[LC-ωPBE-D3(BJ)/SMD//B3LYP-D4] the aqueous cleavage of the Si-O bond of Si(OH)3-OSi(OH)3 (a cluster model of SiO2) by H3PO4, 1 further explicit water, etchant at 1 mol/L, associative path (remark: this method missed its lab check): Gibbs energy of the product complex relative to the separated reactants (25 °C) = 18.8 kJ/mol